Simulation summary

dissociation of adsorbed CH₂C(CH)CH₂ into adsorbed CH₂C(CH)CH and H on the Al/Ru-terminated RuAl(110) surface by harmonic transition-state theory on RPBE//rev-vdW-DF2 => 200 °C forward rate constant, log10(k/s⁻¹) 7.1, 300 °C forward rate constant, log10(k/s⁻¹) 8.1, 400 °C forward rate constant, log10(k/s⁻¹) 8.9, common logarithm of the rate constant of the back reaction in s⁻¹ per site, at 300 °C and unit coverages 8.4